Pb3CdSeTe3 (Cm), +3% biaxial strain in the (001) plane / GLLB-SC (remark: doubtful) / electron effective mass 0.21 m_e
indium gallium sulfide InGa3S4 (R3m) / r2SCAN+D3(BJ) / electron effective mass 0.21 m_e
sodium scandium indium chloride Na2ScInCl6 (R3), +2.25% uniaxial strain along [1-100], other dimensions held / DFT-PBEsol (remark: doubtful) / electron effective mass 4.81 m_e
scandium aluminum gallium nitride ScAl2Ga2N5 (C2) / DFT-PBEsol (remark: doubtful: it relaxed to a cell whose proportions differ from the given one's by over 8%) / electron effective mass 0.48 m_e
C6H11NO2 (Pna21), at 4 GPa / DFT-r2SCAN / electron effective mass 1.88 m_e
α-cristobalite SiO2, +4.5% shear strain between [001] and [110] / PBEsol+D3 / electron effective mass 0.61 m_e [observed: SiO2 (amorphous): electron mass 0.5 m_e (film, tunnelling effective mass, thermally grown thin oxide, Fowler-Nordheim tunnelling)]
silver phosphide Ag3P11 (Cm), at 1.5 GPa / DFT-r2SCAN / electron effective mass 0.50 m_e
Cs2HfClBr5 (I4mm) / LAK (remark: doubtful) / electron effective mass 1.58 m_e
BeMg3S4 (I-42m) / DFT-r2SCAN / electron effective mass 0.43 m_e
ZnGeO3 (P21/m) / SCAN+rVV10 / electron effective mass 0.31 m_e
lithium niobium oxide Li3NbO4 (I-42m) / DFT-PBEsol / electron effective mass 2.42 m_e
Ba3P2O2Se6 (P-3m1) / DFT-r2SCAN / electron effective mass 0.41 m_e